Simulation summary

Q: What does PBEsol give for Ba2Sr2TiCoO8 in No. 38?
A: The mean distance from Ba to its 9 nearest neighbours is 2.706 Å.